First-principles data

When MgRuO4 [I41/amd] is calculated with DFT (PBEsol), the net spin moment is 0.00 μB per atom.
When YLuCr2O8 [I-4m2] (spins alternating (001) planes) is calculated with OFR2, the net spin moment is 0.00 μB per atom.
When manganese ditelluride [Cmce, no. 64] is calculated with TPSS, the net spin moment is 1.05 μB per atom.
When MnRu5Si4 [P4/mmm, no. 123] is calculated with DFT-LDA (remark: not the ground state), the net spin moment is 0.35 μB per atom.
We ran optB88-vdW+SOC on TiCrAl6 [P4/mmm] and found that its net spin moment is 0.17 μB per atom.
We ran N12 on Mn3FeRu12 [Im-3m, no. 229] and found that its net spin moment is 0.29 μB per atom.
We ran HSE06 hybrid DFT on TaIrCo4 [F-43m, no. 216] and found that its net spin moment is 1.32 μB per atom.
When Cu3MnSe2S2 [Cmm2, no. 35] is calculated with optB88-vdW, the net spin moment is 0.25 μB per atom.